{"compound": "InAlP2", "space_group": "P-4m2", "system": "interstitial C", "method": "HSE06 hybrid DFT", "nearest-neighbor C-P distance (charge state +2) [Å]": 1.75, "nearest-neighbor C-P distance (charge state +1) [Å]": 1.78, "nearest-neighbor C-P distance (charge state 0) [Å]": 1.70, "nearest-neighbor C-P distance (charge state -1) [Å]": 1.77}